## diffusion of the pair of substitutional Zn and a vacancy on Si sites along the (211) twin boundary in C11b MoSi2
RPBE results
remark: not checked against measurements; may be too low, as the bulk's cell is small
segregation energy relative to the same defect in bulk MoSi2 (negative = favourable): -2.10 eV